amorphous Ga-Zn oxide (Ga:Zn = 5:1), Ga atom (neighbours O at 1.86, 1.87 and 1.88 Å; H at 1.55 Å; nearest metal Ga at 2.81 Å; 1.55 Å from the defect) at an O vacancy holding one H (charge +1; as H on metal; the missing O was bonded to 3 Ga; nearest metals Ga at 2.0 Å, Ga at 2.4 Å, Ga at 2.5 Å, Ga at 3.1 Å and Zn at 3.5 Å) by r2SCAN meta-GGA (remark: such values missed their lab check; a learned potential made the glass; the sign means little, as η is near 1) -> ⁷¹Ga quadrupolar coupling constant C_Q -27.6 MHz, asymmetry parameter of the nuclear quadrupole interaction 0.93
otherwise clean Si(001)-2×1, reaction SiHCl2* → SiCl2* + H* (decomposition of an adsorbed fragment; the group's H moves to a surface Si atom that is three or more bonds from its site, and its Si atom bonds to a surface Si atom that is two bonds from its site) at the two atoms of one dimer (Si-SiHCl2 and Si-H), 2.36 nm² cell by r2SCAN+rVV10 -> bond distance of the new H-Si bond in the product state 1.49 Å, r(Si-Si), bond formed, in the product geometry 2.42 Å
non-crystalline In2O3, In atom (bonded to 6 O at 2.07 to 2.47 Å), quenched sample no. 4, free of defects by HSE06 on r2SCAN geometries (remark: such values missed their lab check, which had only other elements; a learned potential made the glass) -> C_Q(¹¹⁵In) -311 MHz
a-SiO2 with an OH site density of 4.1 sites/nm², reaction Mo(CO)6 → Mo(CO)5* + CO at a full inhibitor layer of 2,2,6,6-tetramethyl-3,5-heptanedione (enol) (bound by Hthd + OH* → C11H19O2* + H2O; 1.4 per nm²), 1.45 nm² supercell by optB88-vdW//r2SCAN+rVV10 (remark: not checked against measurements; an unconfirmed saddle; one patch of a glass that a learned potential made; the reference layer relaxed to a lower form; the slab has a lower form) -> transition-state energy relative to the separated reactants 1.04 eV, surface reaction barrier starting from the adsorbed state 1.80 eV, transition-state energy difference between the inhibited and uninhibited surfaces (inhibited − uninhibited, each at its best site) 0.89 eV
elementary step CH3CH2OH* → CH3CHOH* + H* on EtCp-covered Ru(0001) (1.9 EtCp nm⁻²), surface cell area 1.59 nm² by r2SCAN+rVV10//rev-vdW-DF2 (remark: the same calculation in rev-vdW-DF2 missed its lab check on clean surfaces' barriers) -> activation energy (Ea) relative to the adsorbed reactant state 1.01 eV, reverse activation energy relative to the separately adsorbed products 1.26 eV, transition-state energy relative to the gas-phase reactant 0.17 eV
XeF2 on a Si0.5Ge0.5(100) slab with Si-bound OH and Ge-bound H on each dimer, on alternating sides of the row, molecular adsorption, coverage 0.82 nm⁻² by r2SCAN+rVV10 (remark: one random arrangement of the alloy; at best metastable, as a reacted form is lower in r2SCAN+rVV10) -> net charge of the adsorbed species by Bader partitioning -0.01 e, VL shift upon adsorption 0.13 eV
gas-phase dissociative ionization e⁻ + ZnEt2(NH3) → ZnEt(NH3) + C2H5⁺ + 2 e⁻ by ωB97M-V//ωB97X-D3(BJ) (remark: not checked against measurements) -> thermochemical reaction threshold ΔE(0 K) 10.90 eV
wurtzite AlN alloyed with Gd at 16.7% of the cation sites, (0001) film, +1% biaxial strain, one Al40Gd8N48 SQS by DFT (PBEsol) (remark: not checked against measurements) -> cell length a 3.266 Å, c 5.060 Å